Computed values

Formula	Space group	Case	Theory	Remark	Result	lab value
BAlAsSb	Pmm2	-	WC	-	D(EF) 0.051 states/eV per atom	-
CdBiO2Cl	P21/m	-	PBE+D3	-	electron band mass 0.66 m₀	-
Ga2Al2P3As	Cm	+0.5% uniaxial strain along [001]	PBE	-	longest Ga bond length in the first coordination shell 2.468 Å; avg. transverse strain εT -0.111 %	-
Hf3NiSi4	Pm	on the lattice of Ti3NiSi4	revPBE	-	density of states within about 0.2 eV of the Fermi energy 0.398 states/eV per atom	-
Hf4ZrS10	C2/m	-	PBEsol	-	E_form -1.34 eV/atom	-
Sb2S3	Pnma	-0.75% uniaxial strain along [010]	PBE0	-	calculated E_gap 2.44 eV	unstrained Sb2S3 (Pnma): band gap = 1.78 eV (direct)
GaAlAsSb	P3m1	-	rSCAN	-	directional harmonic mean hole mass ⟨1/mh*⟩⁻¹ 0.171 m₀	-
TaTiC	P3m1	-	PBEsol	-	E_form -0.65 eV/atom	-
Co2Si-type Ni2Ge	-	+2.25% shear strain between [010] and [001]	r2SCAN	doubtful: the average over energy may be far from the value at the Fermi level itself, and can even change the other way	density of states within about 0.4 eV of the Fermi energy 0.462 states/eV per atom	-
SiTi	Fm-3m	-	CHGNet 0.3.0 (machine-learned potential)	-	V/N 16.1 Å³ per atom	-
WMoS4	P-6m2	-	r2SCAN+D3(BJ)-ATM	without LO-TO splitting	highest Γ-point phonon frequency 473 cm-1	-
AlMoCo6	P-6m2	-	SevenNet-l3i5 (machine-learned potential)	-	lowest q = 0 optical phonon frequency ν_opt (minus sign if imaginary) 65.16 cm-1	-